Computed values

| crystal | system | method | remark | result |
|---|---|---|---|---|
| bixbyite In₂O₃ | Zn substitutional on In, charge 0, spin 1/2, on the In site with 6 O at a mean 2.19 Å, about C2 symmetry, nucleus: In with 6 O at 2.12 to 2.42 Å, 2.42 Å from the atom with the most spin, mean of 2 alike | DD-PBE0 on HSE06 geometries | a lower, rearranged state exists | quadrupole coupling eQVzz/h of ¹¹⁵In -108 MHz; net spin on the atom (in its Voronoi cell) -0.003 electrons |
| thermal PtSi ALD on PtSi(011) (Si termination, b < a < c) with Pt(CH₂CHCH₂)₂ as the precursor and SiHCl₃ followed by H₂ as co-reactants | doses: 10 Pa for 2 s then 100 Pa for 10 s then 100 Pa for 10 s, with 5 s purges | a mean-field microkinetic model on rev-vdW-DF2 (worse than guessing on published processes) | this model missed its lab check; growth from the precursor alone may be false; the model has no sink for the precursor's carbon, so any that stays limits growth; saturation is unsure, as dense layers rebuild the surface; no growth of PtSi, with solid C favoured; that may be false, as this functional puts deposition too far uphill | net Pt growth per cycle (100 °C) 0.00 atoms/nm²; net Si growth per cycle (100 °C) 0.00 atoms/nm² |